Calculated properties

With r²SCAN, we obtain for the W atom adsorbed on Si-terminated WSi₂(101) (C11b phase) (without reconstruction, thermodynamically most stable termination) (remark: not checked against measurements; uses lower magnetic states in which it wasn't relaxed; this ideal face wouldn't be stable in equilibrium; may not be converged with the cell's size) a 300 °C effective formation energy referred to the bulk crystal at stoichiometry of 2.32 eV.
With rev-vdW-DF2, we obtain for COOH(a) → CO₂(a) + H(a) on Ti₅Si₃(0001)-Si/Ti (remark: not checked against measurements; the program warned about an electronic state) a reaction energy with each species adsorbed separately of -1.61 eV.
Calculations on the rupture of the Si–N linkage upon H₂PO₄⁻ attack on Si(NH₂)₂(OH)–NH₂ (a molecular model of silicon nitride) in aqueous media (3 extra explicit H2O, [etchant] = 1 M, associative pathway) with ωB97M-V/C-PCM//B3LYP-D4 (remark: this method missed its lab check) yield a ΔG_RC relative to isolated reactants (T = 25 °C) of 20.1 kJ/mol, a Gibbs free energy change at 25 °C from the separated reactants to transition state 1 (Si-O bond-forming step) of 38.0 kJ/mol, a ΔG(INT) vs. separated reactants (adduct, 25 °C) of -21.4 kJ/mol, a ΔG of TS2 vs. separated reactants (Si–N cleavage, 25 °C) of -11.1 kJ/mol and a G_rel of the product complex (25 °C, reference: infinitely separated reactants) of -52.8 kJ/mol.
Calculations on the reaction of the HF₂⁻ anion with SiF₃–OSiH₃ (model compound for SiO₂) that cleaves the Si–O linkage in water (no further explicit waters, etchant at 1 mol/L, associative path) with r2SCAN-D4/SMD//B3LYP-D4 (remark: this method missed its lab check; with so few waters the separated reactants lie too high, so the etchant seems too reactive) yield a ΔG(INT1, adduct) at 25 °C relative to separated reactants of -33.1 kJ/mol, a Gibbs free energy of TS2 (Si–F bond formation with H transfer) relative to the separated reactants at 25 °C of 21.9 kJ/mol, a Gibbs free energy change from the separated reactants to the second intermediate, an adduct, at 25 °C of -46.5 kJ/mol, a Gibbs free energy of TS3 (Si-O bond cleavage) relative to the separated reactants at 25 °C of -37.2 kJ/mol and a G_rel of the product complex (25 °C, reference: infinitely separated reactants) of -55.6 kJ/mol.
Calculations on rocksalt-structured AlN with 8.33% of its cation sites taken by Ca and 8.33% by Sn (stress-free, Al₄₀Ca₄Sn₄N₄₈ SQS supercell, one configuration) with r²SCAN (remark: the same calculation in r2SCAN+rVV10 missed its lab check) yield an energy difference from the wurtzite phase, E − E_wurtzite of 380.5 meV per formula unit.
With r²SCAN, we obtain for interstitial Si in Al7BN8 (space group Cm) (an ordered alloy) a silicon Bader net charge at a total defect charge of +2 of 3.00 e, a silicon Bader net charge at a total defect charge of +1 of 2.99 e, a silicon Bader net charge at a total defect charge of -1 of 2.95 e and a silicon Bader net charge at a total defect charge of -2 of 2.94 e.
Calculations on a surface Sn atom (bonded to 5 O, and to O of the adsorbate; 1.9 Å below the adsorbate-free surface's top heavy atom) beside the adsorbed product of the step OH* + EtOH → OEt* + H2O on hydroxylated rutile SnO₂(110) with surface densities of 4.7 terminal and 4.7 bridging OH per nm² (adsorbate coverage of 0.78 per nm²) with r2SCAN ΔSCF on r2SCAN+rVV10 geometries (remark: its lab check passed, but had no case like this; its calibration, in a metal, may not carry over; the product may have lower forms) yield a binding energy E_b of the tin 3d5/2 level with respect to the vacuum level of the surface without adsorbates (calibrated to one measured line) of 492.12 eV.
Calculations on the reaction Si-C + HCl → Si-Cl + H-C of one molecule with one Si-C bond in hydrogenated amorphous silicon carbide (a-SiC:H, 42 at.% H, Si₄₀C₄₄H₆₀ cell) (at a representative 1.92 Å Si–C bond, with the attacked Si coordinated by 4 C, and the leaving C by 2 H and 2 Si at 103°, 109° and 120° to that bond) with r2SCAN on r2SCAN+rVV10 geometries (remark: not checked against measurements; the glass is a bond-switching model) yield an encounter complex energy relative to the infinitely separated molecule and glass of 2.69 eV.
Calculations on the initially bare rutile GeO₂(110) surface at HCl coverage of 2.8 nm⁻² (in-plane supercell area: 1.07 nm2) with r2SCAN+rVV10 (remark: from a provisional projection; sensitive to the slab's thickness) yield a mean ICOHP of the intact O–Ge back bonds before modification, for surface O bonded to 1 H of the added atoms of -7.64 eV and an ICOHP_avg,after of retained O–Ge back bonds for surface O coordinated by 1 added H of -5.31 eV.
With rev-vdW-DF2, we obtain for CCHCHC on Ir(100) a shortest interfacial C–Ir bond, adsorbate C to surface Ir of 1.99 Å, a max. C-C bond length (adsorbate) of 1.45 Å and a C–H bond distance in the adsorbate of 1.09 Å.
Calculations on the reaction O-H* + O-Ti(OEt)3* → (O)2Ti(OEt)2* + EtOH (later ligand exchange; following O-H* + Ti(OEt)4 → O-Ti(OEt)3* + EtOH; the grafted Ti is bonded to one O of the surface) on a-SiO₂ (4.1 OH/nm²) (computational cell spanning 1.45 nm^2) with r2SCAN+rVV10 (remark: may be largely strain; one patch of a glass that a learned potential made) yield a calculated gap between the highest occupied and lowest unoccupied levels of the reacted thin slab (surface states included, any gaseous product removed) of 4.37 eV.
With r2SCAN on r2SCAN+rVV10 geometries, we obtain for a surface Ti atom (bonded to 9 Ti, and to O of the adsorbate; level with the adsorbate-free surface's top heavy atom; one of 3 alike) beside reacted acetic acid (split into C2H3O (on Ti) and OH (on Ti)) on pristine Ti(0001) (adsorbate coverage of 0.84 per nm²) (remark: other products may be lower) an atoms-in-molecules (AIM) charge on Ti in the ground state of 0.10 e, a Bader charge of Ti with the core hole (hole charge included) of -0.53 e and a range (max − min) of Ti 2p3/2 shifts over like atoms in the initial-state approximation of 0.10 eV.
With HSE06 ΔSCF on r2SCAN geometries, we obtain for a complex of a gallium-on-magnesium substitution and a fluorine-on-oxygen substitution in rocksalt MgO (charge 0, atom: O with 1 Ga at 2.10 Å and 5 Mg at 2.11 to 2.14 Å, 2.1 Å from the defect) (remark: such values missed their lab check) a change in oxygen 1s binding energy from its perfect-crystal value of 0.00 eV.
Calculations on interstitial Co in Ga3AlP4 (space group P-43m) (an ordered alloy) with r²SCAN yield a cobalt Bader net charge at a total defect charge of +1 of 0.40 e, a cobalt Bader net charge at a total defect charge of 0 of 0.17 e and a cobalt Bader net charge at a total defect charge of -1 of -0.08 e.
With r2SCAN-D4/SMD//B3LYP-D4, we obtain for the Si-N bond-breaking reaction in wet etching of silicon nitride by aqueous H₃PO₄ plus H₃O⁺ (cluster model Si(NHSiH₃)₂(OH)-NHSiH₃) (associative reaction path, 1 M etchant as a preformed complex, 3 added explicit waters) (remark: this method missed its lab check; ωB97M-V's Si-N barriers are far below those from measured etch rates) a Gibbs free energy barrier at 25 °C (largest rise from the reactants or any preceding minimum) of 49.9 kJ/mol and a log₁₀(k_TST/s⁻¹) per bond (25 °C, [preassociated etchant] = 1 M) of 4.1.
Calculations on AlH3(N(CH3)3) adsorbed on Al-terminated RuAl(100) precovered with 1.9 dmbd per nm² (1.61 nm² cell, dmbd: 2,3-dimethylbutadiene) with rev-vdW-DF2 (remark: this method missed its lab check on clean surfaces) yield an adsorption energy E_ads (negative = bound) of -2.04 eV.
With PBEsol, we obtain for VN (vanadium nitride) (space group Fm3̄m) (under (110)[11̄0] shear, all other stress components relaxed) (remark: in r2SCAN the structure is unstable, or nearly so, even before it's strained) a Cauchy shear stress at 1.4% shear strain of 3.58 GPa, a Cauchy shear stress at 3.5% shear strain of 8.97 GPa, a Cauchy shear stress at 7% shear strain of 17.0 GPa, a Cauchy shear stress at 10.5% shear strain of 23.5 GPa, a Cauchy shear stress at 14% shear strain of 27.9 GPa and a Cauchy shear stress at 17.5% shear strain of 30.2 GPa.
With DD-r2SCAN, we obtain for a complex of a carbon interstitial defect and a substitutional zinc atom in diamond cubic Si (μ_tot(q = 0) = 0 μB, μ_tot(q = -1) = 1 μB, q = 0 in a metastable atomic configuration) (remark: the same atoms are lower as another defect) a mass-weighted atomic displacement between the relaxed 0 and -1 charge states of 0.79 amu^½ Å and a largest atomic displacement between the 0 and -1 charge states of 0.10 Å.
With LAK ΔSCF on r2SCAN geometries, we obtain for a Ga atom (with a share of the trapped electrons; neighbours O at 1.79, 1.97 and 1.99 Å; nearest metal Ga at 2.44 Å; 1.23 Å from the defect) at an O vacancy (charge 0; the missing O was bonded to 2 Ga and 1 Zn; nearest metals Ga at 1.2 Å, Ga at 1.5 Å, Zn at 2.7 Å, Ga at 3.5 Å and Zn at 3.6 Å) in amorphous Ga-Zn-O with Ga:Zn = 2:1 (remark: not checked against measurements; a learned potential made the glass; includes a lasting rearrangement of the glass) a ΔE_B(Ga 2p) with respect to the pristine-film Ga average of -0.29 eV.
With HSE06, we obtain for a complex of an indium vacancy and a hafnium-on-indium substitution in cubic In₂O₃ (charge -1, spin 1/2, on the In site with 6 O at a mean 2.18 Å and the In site with 6 O at a mean 2.19 Å, about C1 symmetry, nucleus: In with 6 O at 2.14 to 2.20 Å, 4.5 Å from the atom with the most spin) (remark: this charge is never the stable one; the isotropic part lacks core polarization) an isotropic part of the ¹¹⁵In hyperfine interaction of -21.6 MHz and a ¹¹⁵In dipolar hyperfine coupling T (A∥ = A_iso + 2T) of 1.11 MHz.
With LAK on r2SCAN geometries, we obtain for an O atom (bonded to 3 In and 1 Zn; 2.57 Å from the defect) at an O vacancy with one H 3.7 Å away (charge -1; as H on metal; the missing O was bonded to 4 In; the metals nearest to the vacant site are Ga at 1.7 Å, In at 1.7 Å, In at 1.8 Å, In at 3.2 Å and Zn at 3.6 Å) in amorphous In-Ga-Zn oxide (In:Ga:Zn = 4:1:1) (remark: such values missed their lab check; a learned potential made the glass; it may ionize in a larger cell; metals trap two of the electrons, and in HSE06 such forms are almost never as stable as charge +1) a C_Q(¹⁷O) of 1.29 MHz.
With r2SCAN+rVV10, we obtain for the etch step CH2F2(g) → CH2F (on 1 Ge) + F (on 1 Si) (CH2F2 breaking its C-F bond) on bare Si0.5Ge0.5(100), with buckled dimers (p(2×2)) (1.22 nm² cell) (remark: not checked against measurements; one random arrangement of the alloy) a reactant adsorption energy (negative if bound) of -0.29 eV and an E(product) − E(separated reactants) of -2.53 eV.
With r2SCAN+rVV10, we obtain for the reaction Al-N-H* + Ti(NMe2)4 → Al-N-Ti(NMe2)3* + HNMe2 (next cycle's ligand exchange; following N-H* + AlMe3 → N-AlMe2* + CH4 and then N-AlMe2* + NH3 → N-AlMe(NH2)* + CH4 and then N-AlMe(NH2)* + NH3 → N-Al(NH2)2* + CH4; the grafted Al is bonded to one N and two NH2 of the surface) on β-phase Si₃N₄(0001) at coverages of 6.0 NH₂ nm⁻² and 6.0 NH nm⁻² (computational cell spanning 1.50 nm^2) a length of the newly formed Ti–N bond in the product of 1.91 Å.
Calculations on an O atom (bonded to 3 In; 3.32 Å from the defect) at an O vacancy holding one H (charge +1; as H on metal; the missing O was bonded to 3 In and 1 Zn; nearest metals In at 2.2 Å, In at 2.3 Å, Zn at 2.7 Å, In at 2.7 Å and Zn at 3.6 Å) in amorphous In-Ga-Zn-O (In:Ga:Zn = 10:1:1) with HSE06 on r2SCAN geometries (remark: such values missed their lab check; a learned potential made the glass) yield a C_Q(¹⁷O) of 3.23 MHz.
Calculations on O₂ adsorbed on Ru(0001) already carrying 2.9 CH₂CHCH₂ adsorbates per square nanometre (periodic surface cell of 1.02 square nanometres) with rev-vdW-DF2 (remark: an adsorbed state may be short-lived) yield a shortest interfacial O–Ru bond, adsorbate O to surface Ru of 1.98 Å and a r(O–O) within the adsorbate of 1.45 Å.
Calculations on vacancy-mediated migration of cadmium in NiSi (nickel silicide) (space group Pnma) (replacing silicon, paired with a silicon vacancy, b the shortest and c the longest axis) with optB86b-vdW on r2SCAN geometries (remark: not checked against measurements; an upper bound; activation energies built on it missed their lab check) yield a migration energy along [010] of 1.48 eV, an upper bound on the barrier to 3D long-range migration, E_m of 1.74 eV and an E_saddle,max (solute hops) − E_min (solute–vacancy pair) of 0.34 eV.
With transition-state theory with Eckart tunneling on CCSD(T)//ωB97X-D3(BJ), we obtain for HfF₄ + SnCl₄ → HfClF₃ + SnCl₃F (gas-phase ligand exchange) (remark: not checked against measurements; overstated, as the saddle lies below the reactants; its basis overbinds saddles with such heavy atoms, so the barrier is probably too low) a log₁₀ of the second-order rate constant (cm³ molecule⁻¹ s⁻¹) in the infinite-pressure limit at 100 °C of -15.8, a log₁₀ of the second-order rate constant (cm³ molecule⁻¹ s⁻¹) in the infinite-pressure limit at 200 °C of -14.2, a log₁₀ of the second-order rate constant (cm³ molecule⁻¹ s⁻¹) in the infinite-pressure limit at 300 °C of -13.6 and a log₁₀ of the second-order rate constant (cm³ molecule⁻¹ s⁻¹) in the infinite-pressure limit at 400 °C of -13.6.
With PBEsol on r2SCAN+rVV10 geometries, we obtain for a T-phase (P42/nmc) ZrO₂ (101) film with 6 layers of metal ions and vacuum on both sides (indexed with a = 3.6 Å, b = 3.6 Å, c = 5.2 Å, no adsorbates, In-doped in the first cation layer, 2 In on Zr sites and 1 O vacancy per 45 Å² cell) (remark: the same calculation in r2SCAN+rVV10 missed its lab check; the doped film is only metastable with the dopants in the middle; includes a rearrangement of a face with the dopants in the middle) a segregation energy of In from the film's middle, negative if favorable of -0.585 eV per In.
Calculations on diamond(111), with one H on each top C atom, after replacing 4.6 H per nm² by Cl (in-plane supercell area: 0.88 nm2) with r2SCAN+rVV10 (remark: from a provisional projection) yield a bond-averaged Cl-C ICOHP for added Cl atoms with C coordination number 1 of -6.94 eV and an ICOBI_avg (Cl–C) for added Cl with 1 Cl–C bonds of 0.89.
With r²SCAN, we obtain for a Zn atom (neighbours O at 1.92, 1.92 and 1.93 Å; H at 1.70 Å; nearest metal In at 2.97 Å; 1.7 Å from the defect) at interstitial H (charge -1; as H on metal; nearest metals Zn at 1.7 Å, In at 1.9 Å, In at 2.3 Å, In at 3.1 Å and In at 3.4 Å) in amorphous In-Zn-O with In:Zn = 5:1 (remark: such values missed their lab check; a learned potential made the glass; usually not the lowest form at this charge) a C_Q(⁶⁷Zn) of 19.3 MHz and an asymmetry η_Q of the quadrupole coupling tensor of 0.25.
Calculations on the etch step CF3I(g) → CF3 (on 1 S) + I (on 1 Zn) (CF3I breaking its C-I bond) on zinc blende ZnS(110), unpassivated (in-plane supercell area: 1.22 nm2) with r2SCAN+rVV10 yield a Bader charge of the reacting Zn atom at the transition state of 0.93 e, a Bader charge of the reacting S atom at the transition state of -0.79 e, a Bader charge of the reacting C atom at the transition state of 2.11 e and a Bader charge of the reacting I atom at the transition state of -0.29 e.
With optB86b-vdW on r2SCAN geometries, we obtain for a zinc interstitial defect in Ni₃Si (nickel silicide) (space group Pm3̄m) (remark: not checked against measurements; it pushes an atom of Ni off its site) a heat of solution of Zn from bulk zinc of 3.54 eV.